Computed values

[optB88-vdW] Br1 C6 Cl4 N1 O1 (P2_1): calculated smallest direct gap = 0.821 eV
[DFT-LDA] Co1 Ge1 Ni3 Si1 (P-6m2): density of states within about 0.2 eV of the Fermi level = 0.620 states/eV per atom